| formula | space group | theory | calculated VBM–CBM gap [eV] |
|---|---|---|---|
| Hf₂AlN MAX phase | P6₃/mmc | r²SCAN | 0.00 |